Computed values

rev-vdW-DF2 run on Mo(N(CH3)2) adsorbed on Si-terminated tetragonal MoSi2(112) finished: minimum bond length from adsorbed-species molybdenum to surface silicon = 2.48 angstrom, shortest bond from adsorbate Mo to surface Mo = 3.17 angstrom, minimum bond length from adsorbed-species nitrogen to surface silicon = 1.85 angstrom, molybdenum–nitrogen bond length in the adsorbate = 2.28 angstrom, max. C-N bond length (adsorbate) = 1.48 angstrom